Calculated properties

1. LaCoNiGe2 (P4/mmm), 2 + 2 superlattice: DFT-PBE spin polarisation of the electronic states near the Fermi level 5.99 %
2. Ga₃Nb (I4/mmm, No. 139): DFT-r2SCAN density of states N(E) averaged over approximately EF ± 0.4 eV 0.166 states/eV per atom
3. ordered PbS₀.₅Se₀.₅ (P3m1, No. 156): DFT-PBE hole eff. mass (directional harmonic avg.) 0.401 mₑ
4. Sn2S2TeSe (P3m1), 1 + 1 superlattice: PBE+D3(BJ) calculated energy gap 0.00 eV
5. SnS2, sheet, two layers, parallel, S over Sn: PBE+D3(BJ) CBM depth below vacuum 5.38 eV
6. ordered Zr₀.₅Ti₀.₅Cl₄ (P1̄, No. 2), 2/2 superlattice: PBE+D3(BJ) average distance from Zr to its 6 nearest neighbors 2.492 Å
7. ordered PdGe₀.₅Si₀.₅ (Pmn2₁, No. 31): DFT-PBE (remark: doubtful: it includes the strain energy of another functional's geometry) formation energy from the elements -0.47 eV/atom
8. Cl₄Hf (P2/c, No. 13): DFT-r2SCAN (remark: doubtful) hole eff. mass (directional harmonic avg.) 1.724 mₑ
9. PbSeSnTe (P2/m, No. 10), 1/1 superlattice: DFT-PBEsol average distance from Sn to its 6 nearest neighbors 3.099 Å, average distance from Pb to its 6 nearest neighbors 3.100 Å
10. ordered Mo₀.₅W₀.₅Si₂ (P4/mmm, No. 123), 1/1 superlattice: DFT-PBE density of states N(E) averaged over approximately EF ± 0.4 eV 0.130 states/eV per atom
11. Al₂As₂GaSb₂Ti (Pmm2, No. 25), 4/4 superlattice: PET-OMat-S (machine-learned potential) volume 27.2 Å³/atom
12. Al₂As₂InP (Imm2, No. 44): GW (G0W0@PBE) (remark: doubtful: differences from other cells or methods may come from unequal k-meshes, smearings or other settings) calculated energy gap 2.09 eV
13. C₂NbZr (P4/mmm, No. 123): DFT-PBE density of states N(E) averaged over approximately EF ± 0.4 eV 0.313 states/eV per atom
14. BrClNi, 2D sheet: DFT-HSE06 maximum atom-resolved spin moment 1.612 μ_B
15. Mn6AgZnCN (P4/mmm), 2 + 2 superlattice: DFT-PBEsol net magnetization 1.10 μB per atom
16. Hf4Pt2AlGa (Pmmm), 2 + 2 superlattice: DFT-r2SCAN formation energy from the elements -0.71 eV/atom